gas-phase addition Mo((CH3)3CN)2Cl2 + BH3 → MoH(BH2NC(CH3)3)((CH3)3CN)Cl2
functional: ωB97X-D3(BJ)
remark: a species has a lower, rearranged form
separation in the product of the boron and hydrogen atoms whose bond was cleaved: 3.27 Å
product Mayer bond order for the broken boron–hydrogen bond: 0.00
r_Mo–H (new bond, product geometry): 1.69 Å
Mayer bond index for the Mo-H bond formed in the product: 0.93
r_B–N (new bond, product geometry): 1.38 Å
Mayer bond index for the B-N bond formed in the product: 1.23